[HSE06 on r2SCAN geometries] AlP (space group F-43m) doped with O to 1.5×10²¹ cm⁻³ (6.25% substitution of P), periodic dopant array, charge state q = 0, cell fixed to the undoped r2SCAN lattice, local symmetry 3m, no SOC (remark: not checked against measurements): shift of the valence band edge on doping (aligned at the host's cores) = -0.050 eV, spectral weight kept by the valence band edge = 83 %, share of the valence band edge on O = 0.9 %, spin splitting of the valence band edge (minority minus majority) = 0.021 eV, shift of the conduction band edge on doping (aligned at the host's cores) = 0.056 eV, spectral weight kept by the conduction band edge = 84 %
[r2SCAN meta-GGA] In2O3 (Ia-3) with I on 4.17% of the O sites (1.9×10²¹ cm⁻³), periodic array of neutral dopants, at the undoped r2SCAN lattice, no spin-orbit coupling (remark: not checked against measurements): shift of the valence band edge on doping (aligned at the host's cores) = -0.087 eV, spectral weight kept by the valence band edge = 83 %, share of the valence band edge on I = 1.8 %, shift of the conduction band edge on doping (aligned at the host's cores) = 0.042 eV, spectral weight kept by the conduction band edge = 90 %, share of the conduction band edge on I = 2.6 %
[LAK on r2SCAN geometries] BP (space group F-43m) doped with Si to 2.7×10²¹ cm⁻³ (6.25% substitution of P), regularly spaced neutral dopants, constrained to the pristine r2SCAN cell, no SO coupling (remark: not checked against measurements): shift of the valence band edge on doping (aligned at the host's cores) = 0.277 eV, spectral weight kept by the valence band edge = 93 %, share of the valence band edge on Si = 5.5 %, shift of the conduction band edge on doping (aligned at the host's cores) = 0.136 eV, spectral weight kept by the conduction band edge = 99 %, share of the conduction band edge on Si = 2.2 %
[LAK on r2SCAN geometries] InN (P63mc) at a doping level of 2.0×10²¹ cm⁻³ (6.25% substitution of N by O), regularly spaced neutral dopants, constrained to the pristine r2SCAN cell, no SO coupling (remark: not checked against measurements): shift of the valence band edge on doping (aligned at the host's cores) = -0.072 eV, spectral weight kept by the valence band edge = 88 %, share of the valence band edge on O = 0.5 %, shift of the conduction band edge on doping (aligned at the host's cores) = -0.260 eV, spectral weight kept by the conduction band edge = 96 %, share of the conduction band edge on O = 2.4 %
[LAK on r2SCAN geometries] AlP:Si (F-43m, N_Si = 3.8×10²⁰ cm⁻³, 1.56% of Al sites), regularly spaced neutral dopants, constrained to the pristine r2SCAN cell, no SO coupling (remark: not checked against measurements): shift of the valence band edge on doping (aligned at the host's cores) = -0.013 eV, spectral weight kept by the valence band edge = 98 %, share of the valence band edge on Si = 0.1 %, shift of the conduction band edge on doping (aligned at the host's cores) = -0.042 eV, spectral weight kept by the conduction band edge = 97 %, share of the conduction band edge on Si = 3.0 %
[LAK on r2SCAN+rVV10 geometries] 2H-stacked MoSe2 (P63/mmc) in which oxygen substitutes for 2.08% of the selenium atoms (impurity density 6.7×10²⁰ cm⁻³), bulk layered structure, periodically repeated neutral impurities, r2SCAN+rVV10 lattice of the pure host, spin-orbit coupling not included (remark: not checked against measurements): shift of the valence band edge on doping (aligned at the host's cores) = 0.037 eV, spectral weight kept by the valence band edge = 96 %, share of the valence band edge on O = 1.3 %, shift of the conduction band edge on doping (aligned at the host's cores) = 0.029 eV, spectral weight kept by the conduction band edge = 90 %, share of the conduction band edge on O = 0.2 %
[r2SCAN meta-GGA] ZnSe:Li (F-43m, N_Li = 3.4×10²⁰ cm⁻³, 1.56% of Zn sites), regularly spaced neutral dopants, constrained to the pristine r2SCAN cell, no SO coupling (remark: not checked against measurements): shift of the valence band edge on doping (aligned at the host's cores) = 0.033 eV, spectral weight kept by the valence band edge = 97 %, share of the valence band edge on Li = 0.3 %, shift of the conduction band edge on doping (aligned at the host's cores) = 0.052 eV, spectral weight kept by the conduction band edge = 98 %, share of the conduction band edge on Li = 0.1 %
[TASK on r2SCAN geometries] anatase TiO2:Sb (I41/amd) with Sb_Ti on 3.12% of Ti sites, 9.1×10²⁰ cm⁻³, regularly spaced neutral dopants, constrained to the pristine r2SCAN cell, no SO coupling (remark: not checked against measurements): shift of the valence band edge on doping (aligned at the host's cores) = -0.058 eV, spectral weight kept by the valence band edge = 99 %, share of the valence band edge on Sb = 0.1 %, shift of the conduction band edge on doping (aligned at the host's cores) = 0.065 eV, spectral weight kept by the conduction band edge = 95 %, share of the conduction band edge on Sb = 0.1 %
[TASK on r2SCAN geometries] 3C-SiC (F-43m) at a substitutional Tl doping level of 7.6×10²⁰/cm³ (1.56% of C sites), regularly spaced neutral dopants, constrained to the pristine r2SCAN cell, no SO coupling (remark: not checked against measurements): shift of the valence band edge on doping (aligned at the host's cores) = -0.116 eV, spectral weight kept by the valence band edge = 88 %, share of the valence band edge on Tl = 0.6 %, spin splitting of the valence band edge (minority minus majority) = 0.010 eV, shift of the conduction band edge on doping (aligned at the host's cores) = -0.014 eV, spectral weight kept by the conduction band edge = 96 %
[r2SCAN meta-GGA] GaP:Sn (F-43m, N_Sn = 3.9×10²⁰ cm⁻³, 1.56% of Ga sites), regularly spaced neutral dopants, constrained to the pristine r2SCAN cell, no SO coupling (remark: not checked against measurements): shift of the valence band edge on doping (aligned at the host's cores) = -0.018 eV, spectral weight kept by the valence band edge = 100 %, share of the valence band edge on Sn = 0.3 %, shift of the conduction band edge on doping (aligned at the host's cores) = -0.046 eV, spectral weight kept by the conduction band edge = 97 %, share of the conduction band edge on Sn = 4.4 %
[HSE06 on r2SCAN geometries] MgZnO2 (Pmc21) with Ta on 6.25% of the Zn sites (1.3×10²¹ cm⁻³), ordered alloy, periodic array of neutral dopants, at the undoped r2SCAN lattice, site symmetry m, no spin-orbit coupling (remark: not checked against measurements; another form is close in energy, and other methods may prefer it; its carriers are neither clearly free nor bound): shift of the valence band edge on doping (aligned at the host's cores) = -0.060 eV, spectral weight kept by the valence band edge = 79 %, share of the valence band edge on Ta = 0.1 %
[LAK on r2SCAN geometries] In2O3 (Ia-3) with Te on 3.12% of the In sites (9.5×10²⁰ cm⁻³), periodic array of neutral dopants, site beside 6 O, at the undoped r2SCAN lattice, site symmetry 3, no spin-orbit coupling (remark: not checked against measurements; another form is close in energy, and other methods may prefer it): shift of the valence band edge on doping (aligned at the host's cores) = -0.042 eV, spectral weight kept by the valence band edge = 92 %, share of the valence band edge on Te = 0.2 %, shift of the conduction band edge on doping (aligned at the host's cores) = 0.390 eV, spectral weight kept by the conduction band edge = 65 %, share of the conduction band edge on Te = 8.7 %